First-principles data

Q: What does MACE-MPA-0 (machine-learned potential) give for the (001) facet of Cu3Nb2O8 (space group P-1) (film thickness 17.3 Å) (remark: not the ground state)?
A: The surface energy per unit area is 0.70 J m-2.

Task: estimate the PET-OMAD-S (machine-learned potential) result for the (10-11) facet of ScAl2Si2 (space group P-3m1) (film thickness 9.3 Å).
Answer: surface energy per unit area 0.95 J m-2

Q: What does HSE06 give for the (10-10) facet of Zr3Ir2PdAl3 (space group P-62m) (film thickness 6.2 Å)?
A: The vacuum work function is 3.65 eV.

Task: estimate the PBEsol result for Pd-site Mn (MnPd) in NbPd2 (space group Immm) (5.56% Mn doping).
Answer: density of states N(E) averaged over approximately EF ± 0.4 eV 0.680 states/eV per atom, spin polarization ratio near the Fermi energy -7.59 %, total magnetization of the cell 3.215 μB and largest local magnetic moment (spin contribution) 3.260 μB

Task: estimate the PBEsol result for ZrTi2Fe3 (space group P4/mmm).
Answer: c33 354.4 GPa, c44 60.11 GPa, Poisson's ratio (Voigt–Reuss–Hill average) 0.318, longitudinal wave velocity of the polycrystalline aggregate 6.409 km s⁻¹, polycrystalline transverse sound velocity 3.308 km s⁻¹ and elastic-constant Debye temperature TD 464.8 K

Task: estimate the r2SCAN result for the (100) surface of BaPdSn3 (space group I4mm) (7.3 Å film) (remark: doubtful).
Answer: vacuum work function 3.70 eV

Q: What does SevenNet-0 (machine-learned potential) give for Pt-site Pd (PdPt) in Ti3Pt (space group Pm-3n) (substitution level 1/8)?
A: The substitution energy E_sub is 1.04 eV.

Q: What does r2SCAN give for the (010) facet of HfTiBi (space group Pnma) (film thickness 7.6 Å)?
A: The average nearest-neighbor distance is 2.828 angstrom, the distance between the top and bottom atomic planes of the slab is 6.481 angstrom and the minimum nearest-neighbour distance is 2.751 angstrom.

Q: What does r2SCAN give for Sr4Ca3Au2 (space group C2/m)?
A: The cell length a is 18.57 angstrom, the length of lattice vector b is 4.187 angstrom, the cell parameter along the c axis is 10.18 angstrom, the density is 3.998 g/cc, the average nearest-neighbor distance is 3.293 angstrom and the β angle of the conventional unit cell is 114.8 deg.

Q: What does PBEsol give for a (110)-oriented film of molybdenum dioxide (ca. 10 Å thick)?
A: The vacuum work function is 5.31 eV.

Task: estimate the HSE06 result for La3N2S (space group P-3m1).
Answer: calculated energy band gap 0.00 eV

Q: What does r2SCAN give for the (110) facet of Mg5Hf3 (space group P4/mmm) (film thickness 11.0 Å)?
A: The surface energy per unit area is 1.25 J m-2.

Q: What does PBEsol give for YPdSn (space group P-62m)?
A: The density of states N(E) averaged over approximately EF ± 0.4 eV is 0.389 states/eV per atom, the Voigt–Reuss–Hill shear modulus is 46.08 GPa, the Young's modulus (Voigt–Reuss–Hill average) is 120.8 GPa, the c11 is 170.2 GPa, the c12 is 62.93 GPa and the c13 is 91.32 GPa.

Q: What does HSE12+SOC give for the (010) facet of H2PbAlO2F3 (space group P-1) (film thickness 11.6 Å)?
A: The IP is 8.00 eV.

Q: What does PBEsol give for a neutral vacancy on the F sublattice (VF) in Cs3H2F (space group P-3m1) (24-site supercell)?
A: The total magnetization of the cell is 0.999 μB and the largest local magnetic moment (spin contribution) is 0.022 μB.

Task: estimate the LDA result for the (100) surface of Zr5FePt2 (space group Pbam) (3.6 Å film).
Answer: calculated energy band gap 0.00 eV

Task: estimate the HSE06 result for neutral Co on the Hf site (CoHf) (6-fold site) in Hf3Co4Si4 (space group Immm) (33-atom cell, chemical potentials of the pure elements) (remark: doubtful: it includes the strain energy of another functional's geometry).
Answer: defect formation energy 0.07 eV

Q: What does HSE06 give for K-site Ba (BaK) in KIBr6 (space group C2/m) (substitution level 1/4) (remark: doubtful: the run may have ended in a false, metastable or unconverged electronic or spin state)?
A: The substitution energy E_sub is -1.81 eV.

Q: What does MS0 give for Ca-site Y (YCa) in Ca2PtAu (space group Fm-3m) (substitution level 1/16) (remark: doubtful: it includes the strain energy of another functional's geometry)?
A: The substitution energy E_sub is -0.73 eV.

Q: What does HSE06 give for a neutral N vacancy (site 1 of 3) in In3Ga2N5 (space group Imm2) (30-atom cell)?
A: The calculated largest eigenvalue gap in the neighborhood of the Fermi level is 2.006 eV and the calculated energy gap between occupied and unoccupied states is 0.000 eV.

Task: estimate the r2SCAN result for a neutral Ti-on-Co antisite in TiCrCo2 (space group P4/mmm) (32-atom cell, from the pure elements) (remark: doubtful).
Answer: defect formation energy 1.51 eV

Task: estimate the HSEsol result for a neutral vacancy on the Hf sublattice (VHf) in Hf2ZrInC (space group P4/mmm) (30-site supercell).
Answer: density of states N(E) averaged over approximately EF ± 0.4 eV 0.391 states/eV per atom

Q: What does optB88-vdW give for the (11-20) facet of HfZrB4 (space group P6/mmm) (film thickness 4.7 Å)?
A: The density of states N(E) averaged over approximately EF ± 0.2 eV is 0.399 states/eV per atom.

Task: estimate the rVV10 result for a two-dimensional crystal of ZrWMoS6 (space group Cm) (1L).
Answer: CBM depth below vacuum 5.95 eV

Task: estimate the r2SCAN result for a two-dimensional crystal of silicon telluride (space group P-31m) (1L) (remark: doubtful: it includes the strain energy of another functional's geometry).
Answer: heat of formation 0.03 eV per atom

Task: estimate the LDA result for the (100) facet of CoAl3 (space group P4_2/mnm) (film thickness 15.5 Å).
Answer: density of states N(E) averaged over approximately EF ± 0.2 eV 0.445 states/eV per atom

Q: What does r2SCAN0 give for Ge-site Ga (GaGe) in cobalt metagermanate (space group C2/c) (substitution level 1/8)?
A: The calculated energy gap between occupied and unoccupied states is 2.038 eV, the total magnetization of the cell is 25 μB and the largest local magnetic moment (spin contribution) is 3.235 μB.

Q: What does HSE06+D3 give for a sheet of Mg2NiBr6 (space group C2/m) (1 layer)?
A: The average nearest-neighbor distance is 2.612 angstrom, the z_max − z_min of the atomic positions is 3.026 angstrom, the cell length a is 3.775 angstrom and the length of lattice vector b is 19.63 angstrom.

Task: estimate the HSE06 result for the (100) facet of YNbAsO (space group P4/nmm) (film thickness 3.9 Å).
Answer: density of states N(E) averaged over approximately EF ± 0.2 eV 0.258 states/eV per atom

Q: What does PET-MAD-S 1.6 (machine-learned potential) give for GaAl2In3P3Sb3 (space group Pmm2)?
A: The average volume per atom is 27.1 Å^3/atom.

Q: What does LDA give for HgZn4Te5 (space group Imm2) (remark: doubtful: it includes the strain energy of another functional's geometry)?
A: The heat of formation is -0.35 eV per atom.

Q: What does PBEsol give for neutral Al on the Ba site (AlBa) in BaAu2GaAl (space group I-4m2) (25-atom cell, chemical potentials of the pure elements)?
A: The defect formation energy is 2.77 eV.